Calculated properties

## BaGe₂HfO₇ (C2, #5)
r²SCAN results
principal component of the electric field gradient at the barium site: -18.6 ×10²¹ V/m²
asymmetry parameter of the electric field gradient at Ba: 0.90
magnitude of C_Q(Ba): 106 MHz
highest ν_NQR(Ba): 59.9 MHz
principal component of the electric field gradient at the hafnium site: -17.3 ×10²¹ V/m²
asymmetry parameter of the electric field gradient at Hf: 0.15

## Ta2Co3Au2 (R-3m)
r²SCAN results
principal component of the electric field gradient at the tantalum site: 23.6 ×10²¹ V/m²
asymmetry parameter of the electric field gradient at Ta: 0.00
magnitude of C_Q(Ta): 1811 MHz
highest ν_NQR(Ta): 388 MHz